Calculated properties

| Formula | Symmetry | System | Functional | Remark | Indium-115 isotropic HFC constant [MHz] | Axial hyperfine parameter b for indium-115 (with A∥ = a + 2b) [MHz] |
|---|---|---|---|---|---|---|
| IGZO | P2/m | N incorporated on the O sublattice adjacent to Li incorporated on the Zn sublattice (N_O–Li_Zn), Ga and Zn ordered in rows, charge -1, spin 1/2, on the O site with 2 Ga and 2 Zn at a mean 2.03 Å, about Cs symmetry, nucleus: In with 6 O at 2.15 to 2.22 Å, 3.14 Å from the atom with the most spin | r2SCAN on HSE06 geometries | the isotropic part lacks core polarization | -34.9 | -0.44 |